DFT results

Formula	Space group	System	Functional	Remark	Work function [eV]
Ta2Mo(11-20) slab	P-3m1, trigonal	thickness t = 9.1 Å	r2SCAN+SOC	-	4.7
Ca3Mg4Y2(10-10) slab	P-3m1, trigonal	thickness t = 9.5 Å	r2SCAN+SOC	-	2.9
CaPtZn3(110) slab	Cmcm, orthorhombic	thickness t = 20.5 Å	PBEsol	-	4.0
TaMoSe4	Pmma	sheet, 3 layers	HISS	-	5.8
VTe4	P4/nbm, tetragonal	ultrathin sheet, 1-layer-thick film	rVV10	-	5.0
LuPb2(100) slab	I4/mmm, tetragonal	thickness t = 11.5 Å	r2SCAN	-	3.5
SrCd2	Imma	(110) surface, 6.4 Å film	WC	-	2.4
Pt5Ge	C2/m	(110) surface, 13.4 Å film	HSE06	-	5.4
Hf3ZrTiSe9Cl	-	ultrathin sheet, middle dopant pair	HSE06	-	4.8
ordered GeSe0.5Te0.5	R3m, rhombohedral	ultrathin sheet, 2-layer	vdW-DF-cx	doubtful	3.4
UFeSi	Pnma	(010) surface, 7.7 Å film	LDA	-	4.4
WPt3(100) slab	Pmmn, orthorhombic	thickness t = 6.8 Å	MS-PBEl	-	5.2
LaAuCu2	-	thin (11-20)-oriented layer, thickness ≈ 9 Å, indices referred to the ordered cell, Pt substituted for the outermost Au	r2SCAN	-	3.6
Au2SnBi(11-20) slab	P-6m2, hexagonal	thickness t = 4.5 Å	HISS	doubtful	4.3
AgSn4(101) slab	P4/nbm, tetragonal	thickness t = 8.8 Å	PBEsol	-	4.1
TaTi2SiC4(11-20) slab	P3m1, trigonal	thickness t = 4.9 Å	r2SCAN	-	3.9
SbSeCl	-	I_Se center in a sheet, 1/10 substitution	mBEEF	-	4.9
Y3Sc2(11-20) slab	R-3m, rhombohedral	thickness t = 5.1 Å	r2SCAN+SOC	-	3.1
ullmannite (nickel antimony sulfide)	-	(001) facet, thickness t = 11.7 Å	r2SCAN	-	4.8
terbium diboride (TbB2)	-	thin (11-20)-oriented layer, approximately 8 Å thick	PBEsol	-	2.9
HfZr3CN3(110) slab	P4mm, tetragonal	thickness t = 11.4 Å	r2SCAN	-	2.4
Sc2N(11-20) slab	R-3m, rhombohedral	thickness t = 6.4 Å	PBEsol	-	3.1
Rb2HgGeSe4(001) slab	I-42m, tetragonal	thickness t = 17.3 Å	PBEsol	-	5.2
Sc4C2SbTe	P-6m2	(11-20) surface, 3.4 Å film	PBEsol	-	3.1
dihafnium silicide (Hf2Si)	-	thin (100)-oriented layer, approx. thickness 10 Å, Nb instead of the outermost Hf	PBEsol	-	3.7
Ba4MgIn	P4/mmm	(110) surface, 9.0 Å film	PBEsol	-	2.6
Ti2CrCo	P4/mmm	(110) surface, 4.2 Å film	LDA	-	4.0
Y2Zn2Al(100) slab	P4/mbm, tetragonal	thickness t = 10.4 Å	r2SCAN	-	3.0
La2ScZn(110) slab	P4mm, tetragonal	thickness t = 5.0 Å	r2SCAN+SOC	-	3.0
MgScHfFe(110) slab	P4mm, tetragonal	thickness t = 4.3 Å	PBEsol	-	3.7
Sc2Te(100) slab	C2/m, monoclinic	thickness t = 22.5 Å	HSE12s	-	3.6
Mg2HfZn3(110) slab	P4/mmm, tetragonal	thickness t = 8.9 Å	HSE06	-	3.9